First-principles data

Q: What does DFT (r2SCAN) give for an In atom (bonded to 5 O and 1 H; to 6 O without the defect; 1.98 Å from the defect) at an O vacancy holding two H (charge 0; as two H on metals; the missing O was bonded to 2 In and 1 Zn; nearest metals In at 2.0 Å, In at 2.4 Å, Zn at 3.2 Å, Ga at 3.3 Å and Ga at 3.6 Å) in amorphous InGaZnO4 (remark: not checked against measurements; a learned potential made the glass; with the core hole its sign may differ)?
A: The In 1s binding energy shift in the initial-state approximation, relative to the In mean in the pristine film is 0.16 eV and the initial-state indium 1s core-electron binding energy minus that of the same atom without the defect is 0.16 eV.